DFT results

Crystal; Symmetry; System; Method; Remark; Computed Eg (direct) [eV]
ZrSeTe; C2/m; nanosheet, thickness 1 layer; r2SCAN+D3(BJ); doubtful: the gap is so narrow that the bands may be crossed or inverted; 0.311